DFT results

| crystal | space group | theory | remark | result | experimental value |
|---|---|---|---|---|---|
| Ta8Ir | I4/mmm | r2SCAN meta-GGA | - | average net Bader charge per Ta atom 0.23 e; average net Bader charge per Ir atom -1.80 e | - |
| FeHg$_{2}$RbF$_{8}$ | P$\bar{1}$, triclinic | r2SCAN+U shifted to the HSE06 gap | - | direct absorption onset at α = 1 μm⁻¹ 4.48 eV; calculated absorption onset relative to the band gap 0.58 eV; direct absorption onset at α = 10 μm⁻¹ 5.80 eV; direct contribution to the absorption coefficient at 589 nm 0.00 per μm; ideal solar conversion efficiency of a 0.5 micron thick PV cell without phonon-assisted absorption 0.0 % | - |
| ZnBa$_{3}$Ge$_{2}$O$_{8}$ | P$\bar{3}$m1, trigonal | r2SCAN meta-GGA | - | E$_{f}$ -2.45 eV per atom | - |
| Cd$_{2}$Au$_{4}$Sr | I4/mmm, tetragonal | r2SCAN meta-GGA | - | gold 5d occupation number per atom 9.8; centre of gravity of the occupied Au 5d states with respect to the Fermi energy -4.52 eV; cadmium 4d occupation number per atom 10; centre of gravity of the occupied Cd 4d states with respect to the Fermi energy -9.33 eV | - |
| CrGeMoO6 | P42nm | r2SCAN+U | - | electron band mass 2.70 m_e | - |
| TiTaNbRh | F-43m | r2SCAN meta-GGA | - | d$_{NN}$(Ta–Nb) 2.76 Å; d$_{NN}$(Ti–Nb) 2.76 Å; d$_{NN}$(Ti–Rh) 2.76 Å | - |
| AuCdCsSe$_{2}$ | Cmme, orthorhombic | HSE06 hybrid DFT | - | calculated E$_{g}$^dir 3.08 eV; calculated E$_{gap}$ with SO coupling 2.69 eV; calculated minimum direct band gap with spin-orbit coupling 2.94 eV | - |
| AgFeLa$_{4}$ | C2/c, monoclinic | r2SCAN meta-GGA | - | maximum ρλ over the transport axes 37.3 ×10⁻¹⁶ Ω m²; degree of transport spin polarisation 15 % | - |
| Fr2GaF5 | P4/mmm | HSE06 hybrid DFT | - | calculated E$_{gap}$ 7.22 eV | - |
| PtSc$_{2}$S | Cmcm, orthorhombic | r2SCAN meta-GGA | metallic, and in good metals electrons carry most of the heat | ratio of bulk modulus to shear modulus 2.26; compressional wave velocity 5.07 km s⁻¹; transverse wave speed c$_{T}$ 2.67 km s⁻¹; average sound velocity 2.99 km s⁻¹; T$_{Debye}$ 336 K; minimum phonon thermal conductivity 0.83 W/m-K | - |
| MgPt6Sb | P4/mmm | r2SCAN meta-GGA | - | cell volume per atom 15.8 A^3/atom | - |
| CrGaBiO$_{6}$ | P4$_{2}$nm, tetragonal | r2SCAN meta-GGA | - | electron effective mass in the ab plane 3.4 m_e | - |
| Cs2BaPa2O7 | I4/mmm | r2SCAN meta-GGA | - | d$_{NN}$(Pa–O) 2.01 Å; d$_{NN}$(Ba–O) 2.97 Å; d$_{NN}$(Cs–O) 3.10 Å | - |
| Zn2NF | Pna21 | HSE06 hybrid DFT | - | calculated E$_{g}$^dir 3.16 eV; calculated E$_{gap}$ with SO coupling 3.16 eV | Zn2NF (phase not stated): band gap 2.8 eV |
| Zn$_{2}$AgCa$_{3}$ | P4/mmm, tetragonal | r2SCAN meta-GGA | metallic, and in good metals electrons carry most of the heat | ratio of bulk modulus to shear modulus 1.90; compressional wave velocity 4.00 km s⁻¹; transverse wave speed c$_{T}$ 2.22 km s⁻¹; average sound velocity 2.48 km s⁻¹; T$_{Debye}$ 253 K; minimum phonon thermal conductivity 0.56 W/m-K | - |
| Eu$_{4}$Cl$_{9}$ | C2/c, monoclinic | HSE06 hybrid DFT | - | calculated E$_{g}$ (one spin channel) 6.85 eV | - |